Computed values

- SSe3Sn2 [C2]: PET-OMat-S (machine-learned potential) (remark: doubtful: it relaxed to a cell whose proportions differ from the given one's by over 8%) shear modulus (Hill average) 5.99 GPa, Young's modulus (Hill average) 14.74 GPa, Poisson's ratio (Hill average) 0.230, longitudinal speed of sound in a polycrystal 2.022 km/s, transverse speed of sound in a polycrystal 1.197 km/s, elastic Debye temperature 122.4 K
- C6Si5Sn [R3]: PET-OMat-S (machine-learned potential) shear modulus (Hill average) 158.9 GPa, Young's modulus (Hill average) 372.9 GPa, elastic constant C11 426.3 GPa, elastic constant C12 99.89 GPa, elastic constant C13 48.15 GPa, elastic constant C33 466.6 GPa
- potassium lithium niobium oxide (KLiNb2O6) [R3]: MACE-MPA-0 (machine-learned potential) shear modulus (Hill average) 28.46 GPa, Young's modulus (Hill average) 71.88 GPa
- tantalum niobium carbide (TaNbC2) [P4/mmm]: PET-OMat-S (machine-learned potential) shear modulus (Hill average) 166.8 GPa, Young's modulus (Hill average) 422.1 GPa, elastic constant C11 511.4 GPa, elastic constant C12 247.2 GPa, elastic constant C13 141.9 GPa, elastic constant C33 617.6 GPa